We ran r²SCAN on MnCu$_{5}$Sn$_{2}$ (No. 123) and found that its occupation n_3d per Mn atom is 5.7, its Mn 3d-band center vs. E$_{F}$ (occupied states) is -3.23 eV, its occupation n_3d per Cu atom is 9.8, its Cu 3d-band center vs. E$_{F}$ (occupied states) is -3.52 eV, its occupation n_5s per Sn atom is 1.5 and its Sn 5s-band center vs. E$_{F}$ (occupied states) is -8.50 eV.
We ran r2SCAN+rVV10 on C$_{38}$H$_{8}$F$_{20}$Mo$_{2}$N$_{2}$O$_{8}$ (No. 2) and found that its occupation n_2p per C atom is 2.2, its occupied C 2p band centre relative to the VBM is -6.78 eV, its occupation n_2p per O atom is 4.6, its occupied O 2p band centre relative to the VBM is -5.58 eV, its occupation n_2p per F atom is 5.0 and its occupied F 2p band centre relative to the VBM is -7.68 eV.
We ran r2SCAN+rVV10 on Na$_{3}$LaU$_{2}$Se$_{6}$ (No. 12) and found that its occupation n_4p per Se atom is 4.7 and its occupied Se 4p band centre relative to the VBM is -3.39 eV.
We ran r²SCAN on C14 TbOs$_{2}$ and found that its occupation n_5d per Tb atom is 2.2, its Tb 5d-band center vs. E$_{F}$ (occupied states) is -2.73 eV, its occupation n_5d per Os atom is 6.9 and its Os 5d-band center vs. E$_{F}$ (occupied states) is -2.98 eV.
We ran r²SCAN on Ni$_{3}$Bi$_{2}$S$_{2}$ (No. 166) and found that its occupation n_3d per Ni atom is 8.9, its Ni 3d-band center vs. E$_{F}$ (occupied states) is -2.22 eV, its occupation n_6s per Bi atom is 1.9, its Bi 6s-band center vs. E$_{F}$ (occupied states) is -11.52 eV, its occupation n_6p per Bi atom is 3.1 and its Bi 6p-band center vs. E$_{F}$ (occupied states) is -3.88 eV.
We ran r²SCAN on NiCu$_{2}$Au (No. 119) and found that its occupation n_3d per Ni atom is 9.0, its Ni 3d-band center vs. E$_{F}$ (occupied states) is -1.11 eV, its occupation n_3d per Cu atom is 9.8, its Cu 3d-band center vs. E$_{F}$ (occupied states) is -2.69 eV, its occupation n_5d per Au atom is 9.7 and its Au 5d-band center vs. E$_{F}$ (occupied states) is -5.14 eV.
We ran r²SCAN on Sr$_{3}$Mg$_{7}$Sn$_{4}$ (No. 12) and found that its occupation n_5s per Sn atom is 1.7, its Sn 5s-band center vs. E$_{F}$ (occupied states) is -7.40 eV, its occupation n_5p per Sn atom is 4.4 and its Sn 5p-band center vs. E$_{F}$ (occupied states) is -2.05 eV.
We ran r²SCAN on La$_{2}$AlCrS$_{6}$ (No. 14) and found that its occupation n_5d per La atom is 1.7, its occupation n_4f per La atom is 0.2, its occupied La 4f band centre relative to the VBM is -1.55 eV, its occupation n_3p per Al atom is 1.7, its occupation n_3d per Cr atom is 4.7 and its occupied Cr 3d band centre relative to the VBM is -2.11 eV.
When Cs₃AlBi₂ (Ibam) is calculated with r2SCAN+rVV10, the occupation n_5p per Cs atom is 6.0, the occupied Cs 5p band centre relative to the VBM is -9.92 eV, the occupation n_3p per Al atom is 1.9, the occupation n_6s per Bi atom is 1.7, the occupied Bi 6s band centre relative to the VBM is -10.01 eV and the occupation n_6p per Bi atom is 4.2.
When CuGaGe13Si17 (Pm) is calculated with r²SCAN, the occupation n_4s per Ge atom is 1.3, the Ge 4s-band center vs. E$_{F}$ (occupied states) is -9.20 eV, the occupation n_4p per Ge atom is 2.7, the Ge 4p-band center vs. E$_{F}$ (occupied states) is -3.58 eV, the occupation n_3p per Si atom is 2.8 and the Si 3p-band center vs. E$_{F}$ (occupied states) is -3.69 eV.
When Hf$_{2}$TaN$_{4}$ (No. 227) is calculated with r²SCAN, the occupation n_5d per Hf atom is 2.1, the Hf 5d-band center vs. E$_{F}$ (occupied states) is -5.22 eV, the occupation n_5d per Ta atom is 2.8, the Ta 5d-band center vs. E$_{F}$ (occupied states) is -5.64 eV, the occupation n_2p per N atom is 4.2 and the N 2p-band center vs. E$_{F}$ (occupied states) is -5.10 eV.
When C$_{11}$H$_{20}$PPd (No. 2) is calculated with r2SCAN+rVV10, the occupation n_1s per H atom is 0.7 and the occupied H 1s band centre relative to the VBM is -6.21 eV.
When Ba$_{6}$Bi$_{6}$O$_{17}$ (No. 71) is calculated with r²SCAN, the occupation n_2p per O atom is 5.1 and the O 2p-band center vs. E$_{F}$ (occupied states) is -3.44 eV.
We ran r²SCAN on La$_{2}$Co$_{2}$In (No. 65) and found that its occupation n_5s per In atom is 1.3, its In 5s-band center vs. E$_{F}$ (occupied states) is -5.32 eV, its occupation n_5p per In atom is 2.1 and its In 5p-band center vs. E$_{F}$ (occupied states) is -1.50 eV.
We ran r2SCAN+U on Tl3UCl7 (P1) and found that its occupation n_3p per Cl atom is 5.4 and its occupied Cl 3p band centre relative to the VBM is -2.20 eV.
When Tl3ScPu2S6 (C2/m) is calculated with r2SCAN+rVV10, the occupation n_6s per Tl atom is 1.9, the occupied Tl 6s band centre relative to the VBM is -4.89 eV, the occupation n_6p per Tl atom is 0.9, the occupation n_3d per Sc atom is 1.6, the occupation n_6d per Pu atom is 2.0 and the occupation n_5f per Pu atom is 5.3.
We ran r²SCAN on Pt$_{2}$AuGa$_{4}$ (No. 12) and found that its occupation n_5d per Pt atom is 8.9, its Pt 5d-band center vs. E$_{F}$ (occupied states) is -3.92 eV, its occupation n_5d per Au atom is 9.5, its Au 5d-band center vs. E$_{F}$ (occupied states) is -5.11 eV, its occupation n_4s per Ga atom is 1.2 and its Ga 4s-band center vs. E$_{F}$ (occupied states) is -6.62 eV.
We ran r²SCAN on Ti$_{4}$Co$_{2}$Al$_{5}$ (No. 10) and found that its occupation n_3d per Ti atom is 3.0, its Ti 3d-band center vs. E$_{F}$ (occupied states) is -1.93 eV, its occupation n_3d per Co atom is 7.9, its Co 3d-band center vs. E$_{F}$ (occupied states) is -2.34 eV, its occupation n_3p per Al atom is 2.4 and its Al 3p-band center vs. E$_{F}$ (occupied states) is -3.07 eV.
When ordered Mg$_{2}$IrSn$_{0.5}$Si$_{0.5}$ (No. 187) is calculated with r²SCAN, the occupation n_3p per Si atom is 3.4 and the Si 3p-band center vs. E$_{F}$ (occupied states) is -3.37 eV.
We ran r2SCAN+rVV10 on HgSn2Bi2 (C2/m) and found that its occupation n_6s per Bi atom is 1.9, its Bi 6s-band center vs. E$_{F}$ (occupied states) is -10.85 eV, its occupation n_6p per Bi atom is 3.2 and its Bi 6p-band center vs. E$_{F}$ (occupied states) is -2.72 eV.
We ran r²SCAN on Sc2CuIn3 (Pmm2) and found that its occupation n_3d per Sc atom is 1.9, its Sc 3d-band center vs. E$_{F}$ (occupied states) is -1.56 eV, its occupation n_3d per Cu atom is 9.7, its Cu 3d-band center vs. E$_{F}$ (occupied states) is -3.07 eV, its occupation n_5s per In atom is 1.1 and its In 5s-band center vs. E$_{F}$ (occupied states) is -6.22 eV.
When ordered Ta$_{0.5}$Nb$_{0.5}$WS$_{4}$ (No. 25) is calculated with r2SCAN+rVV10, the occupation n_5d per Ta atom is 3.9, the occupation n_4d per Nb atom is 4.1, the occupation n_5d per W atom is 4.8, the occupation n_3p per S atom is 4.3 and the S 3p-band center vs. E$_{F}$ (occupied states) is -3.29 eV.
When BaAgInF$_{6}$ (No. 149) is calculated with r²SCAN, the occupation n_4d per Ag atom is 10, the occupied Ag 4d band centre relative to the VBM is -0.59 eV, the occupation n_5p per Ba atom is 5.9, the occupied Ba 5p band centre relative to the VBM is -10.79 eV, the occupation n_5s per In atom is 0.4 and the occupied In 5s band centre relative to the VBM is -6.05 eV.
We ran r²SCAN on Y2Pt3CuSi4 (P-4m2) and found that its occupation n_3p per Si atom is 3.0 and its Si 3p-band center vs. E$_{F}$ (occupied states) is -4.12 eV.